Q: What does DFT (r2SCAN) give for the (210) surface of V4MoSb4 (I4/m) (ending in VSb (out of V4MoSb2) over Sb, V3MoSb (out of V4MoSb2) and Sb)?
A: The γ_surf is 0.65 J m-2.

Q: What does r2SCAN+rVV10 give for the (110) face of cubic MgCd7Te8 (F-43m) (terminated by half a layer of Cd4Te4, with MgCd3Te4 beneath)?
A: The γ_surf is 0.47 J m-2.

Task: estimate the DFT (r2SCAN) result for the (111) face of cubic Ba2YTaO6 (Fm-3m) (terminated by half a layer of Y, with BaO3 beneath).
Answer: γ_surf 1.62 J m-2

Task: estimate the DFT (r2SCAN) result for the (001) surface of Y5PdAl4 (P4/mmm) (ending in half a plane of Pd over Y).
Answer: γ_surf 1.43 J m-2

Q: What does DFT (r2SCAN) give for the (010) face of orthorhombic Rb3AuPb4 (Pmmn) (terminated by half a layer of Rb, with Pb beneath) (remark: The ionisation energy lies outside the usual range, so it may be wrong)?
A: The γ_surf is 0.21 J m-2.

Q: What does r2SCAN+rVV10 give for the (001) face of orthorhombic BaAg2SnSe4 (I222) (AgSe2-terminated, with BaSn beneath)?
A: The γ_surf is 0.43 J m-2.

Q: What does DFT (r2SCAN) give for the (0001) surface of LiErSe2 (R-3m) (ending in half a plane of Li over Se)?
A: The γ_surf is 0.33 J m-2.

Task: estimate the DFT (r2SCAN) result for the (001) surface of Sm2Ta2O7Cl2 (C2/m) (ending in O over SmO2).
Answer: γ_surf 1.28 J m-2

Q: What does DFT (r2SCAN) give for the (310) surface of NiCoCr4S8 (F-43m) (ending in half a plane of Cr2S4 over 2 S)?
A: The γ_surf is 0.97 J m-2.

Q: What does r2SCAN+rVV10 give for the (101) face of delta-GeS2 (I41/acd) (S-terminated, with S and Ge beneath)?
A: The γ_surf is 0.64 J m-2.

Task: estimate the DFT (r2SCAN) result for the (11-20) surface of Er3CuSnS7 (P63) (ending in half a plane of Cu2Sn2S2 over ErS2).
Answer: γ_surf 0.83 J m-2

Task: estimate the DFT (r2SCAN) result for the (0001) face of hexagonal ScCo6Ge6 (P-62m) (terminated by half a layer of Ge, with Ge beneath).
Answer: γ_surf 1.69 J m-2

Q: What does r2SCAN+rVV10 give for the (001) face of tetragonal AgIn2SbTe2 (I-4m2) (terminated by half a layer of Ag, with Te beneath)?
A: The γ_surf is 0.30 J m-2.

Task: estimate the DFT (r2SCAN) result for the (010) surface of Ba(O2)2 (P21/c) (ending in O over O and Ba).
Answer: γ_surf 0.26 J m-2

Task: estimate the DFT (r2SCAN) result for the (100) face of orthorhombic RbCuO2 (Cmcm) (RbCuO2-terminated, with RbCuO2 beneath).
Answer: γ_surf 0.27 J m-2

Q: What does DFT (r2SCAN) give for the (10-10) face of hexagonal Y3CoAlS7 (P63) (S-terminated, with S and Y beneath)?
A: The γ_surf is 0.78 J m-2.

Q: What does DFT (r2SCAN) give for the (010) surface of SrTiSi2O7 (Cmcm) (ending in Sr over 4 O)?
A: The γ_surf is 0.41 J m-2.

Task: estimate the DFT (r2SCAN) result for the (101) face of tetragonal U2PtC2 (I4/mmm) (U-terminated, with C beneath).
Answer: γ_surf 1.90 J m-2

Q: What does DFT (r2SCAN) give for the (101) face of tetragonal LaNiRhSbP (P4/nmm) (La-terminated, with NiP beneath)?
A: The γ_surf is 1.17 J m-2.

Task: estimate the r2SCAN+rVV10 result for the (11-1) face of monoclinic K3SmAs2S8 (C2/c) (K-terminated, with half a layer of K and 3 S beneath).
Answer: γ_surf 0.29 J m-2

Q: What does r2SCAN+rVV10 give for the (101) face of tetragonal Ba2GeSb4S10 (P42/mbc) (S-terminated, with half a layer of Ba, half a layer of S, half a layer of Ba, SbS, Sb and SbS beneath)?
A: The γ_surf is 0.47 J m-2.

Task: estimate the DFT (r2SCAN) result for the (001) face of tetragonal SmCuP2 (I4/mmm) (terminated by half a layer of P, with Sm beneath).
Answer: γ_surf 1.11 J m-2

Q: What does DFT (r2SCAN) give for the (101) face of tetragonal TiRh4In3 (I4/mmm) (terminated by half a layer of In, with Rh beneath)?
A: The γ_surf is 1.78 J m-2.

Q: What does r2SCAN+rVV10 give for the (100) surface of Cs2PdH4 (P42/mnm) (ending in H over Cs2PdH2)?
A: The γ_surf is 0.25 J m-2.

Task: estimate the DFT (r2SCAN) result for the (10-10) face of hexagonal La3FeSiS7 (P63) (terminated by half a layer of Fe, with S beneath).
Answer: γ_surf 0.66 J m-2

Q: What does DFT (r2SCAN) give for the (001) face of orthorhombic LiHSeO3 (P212121) (O-terminated, with Li beneath)?
A: The γ_surf is 0.36 J m-2.

Task: estimate the DFT (r2SCAN) result for the (110) face of wurtzite-stannite Cu2MgSiSe4 (MgSe-terminated, with CuSe beneath).
Answer: γ_surf 0.30 J m-2

Q: What does DFT (r2SCAN) give for the (011) surface of Co5Al6 (Immm) (ending in Al over Co and Al)?
A: The γ_surf is 2.25 J m-2.

Q: What does DFT (r2SCAN) give for the (101) surface of PdPb2 (I4/mcm) (ending in Pb over Pd)?
A: The γ_surf is 0.54 J m-2.

Task: estimate the DFT (r2SCAN) result for the (010) face of orthorhombic Sm(SeO3)Cl (Pnma) (O-terminated, with SmSeOCl beneath).
Answer: γ_surf 0.45 J m-2

Q: What does DFT (r2SCAN) give for the (10-1) face of monoclinic YSnF7 (P21/c) (YF2-terminated, with 3 F beneath)?
A: The γ_surf is 0.81 J m-2.

Task: estimate the DFT (r2SCAN) result for the (010) face of orthorhombic ZrTi2N (Cmmm) (Ti-terminated, with ZrN beneath).
Answer: γ_surf 2.55 J m-2